Computed values

Calculations on a nanosheet of GeSe (+1.5% biaxial strain in its plane) with DFT-r2SCAN yield a theoretical lowest direct bandgap of 1.390 eV. With PBE0@PBE, we obtain for C₂SiZr (P3m1, No. 156) a theoretical electronic band gap of 2.55 eV. With PBE+D3, we obtain for In3Ga3N4As2 (P3m1) a N(E) within ~0.4 eV of EF of 0.156 states/eV per atom. Calculations on Zr4Al3 (P6/mmm) (+1.2% biaxial strain in the (0001) plane) with DFT-PBEsol yield a theoretical electronic band gap of 0.00 eV. As measured, unstrained Zr4Al3 (P6/mmm) has a band gap of 0 eV (metallic, no gap).